## orthorhombic Au$_3$Sb (Pnma)
r2SCAN results
interband part of Im ε(ω) at a photon energy of 0.5 eV: 134
interband part of Im ε(ω) at a photon energy of 0.75 eV: 89
interband part of Im ε(ω) at a photon energy of 1 eV: 64
interband part of Im ε(ω) at a photon energy of 1.25 eV: 49
interband part of Im ε(ω) at a photon energy of 1.5 eV: 35
interband part of Im ε(ω) at a photon energy of 2 eV: 22

## rhombohedral Ni$_2$HfGeO$_6$ (R3)
r2SCAN+U results
principal component of the electric field gradient at the hafnium site: 4.00 ×10²¹ V/m²
asymmetry parameter of the electric field gradient at Hf: 0.00
size of the Hf NMR quadrupolar coupling C$_Q$: 326 MHz
highest Hf NQR frequency: 69.8 MHz
principal component of the electric field gradient at the germanium site: 1.44 ×10²¹ V/m²
asymmetry parameter of the electric field gradient at Ge: 0.00

## VSeS (R-3m)
r2SCAN+rVV10 results
mean imaginary part of the interband dielectric function from 800 to 2500 nm: 18

## triclinic AgCoF$_3$ (P$\bar{1}$)
r2SCAN+U results
electron density-of-states effective mass: 0.32 mₑ
electron effective density of states (Nc) at 300 K: 4.6e+18 cm⁻³
energy offset to the CBM of the other spin channel: 0.15 eV
hole effective mass: 7.6 mₑ
hole DOS mass m$_{dh}$: 6.3 mₑ
valence-band effective DOS at 300 K: 4e+20 cm⁻³

## cubic UPdCu$_4$ (F$\bar{4}$3m)
r2SCAN results
modulus of the U atomic spin moment with SO coupling: 1.86 Bohr magnetons

## La2Pt4Al3Ge (P-4m2)
r2SCAN results
L*: 77
CIE a*: 3
CIELAB b*: 3
C*: 5

## tetragonal WCrRh$_6$ (P4/mmm)
r2SCAN results
saturation magnetic polarisation J$_s$: 0.23 T
spin polarization at the Fermi level: 37 %

## tetragonal Mg$_2$RhPd (P4/mmm)
r2SCAN results
resistivity–mean free path product along the worst axis: 15.9 ×10⁻¹⁶ Ω m²

## BaPtGa3 (I4mm)
r2SCAN results
interband part of Im ε(ω) at a photon energy of 3 eV: 8.0
interband part of Im ε(ω) at a photon energy of 5 eV: 5.3

## C14 Laves phase ScTc$_2$
r2SCAN results
resistivity–mean free path product along the worst axis: 10.3 ×10⁻¹⁶ Ω m²

## monoclinic In$_2$NpBr$_8$ (C2/m)
r2SCAN+rVV10 results
volume per atom: 37.2 Å^3/atom

## Bi4GeTe7 (P-3m1)
r2SCAN+rVV10 results
electron density-of-states effective mass: 0.71 mₑ
electron effective density of states (Nc) at 300 K: 1.5e+19 cm⁻³
energy of the next conduction band above the lowest one: 0.01 eV
hole effective mass: 0.27 mₑ
hole DOS mass m$_{dh}$: 0.31 mₑ
valence-band effective DOS at 300 K: 4.4e+18 cm⁻³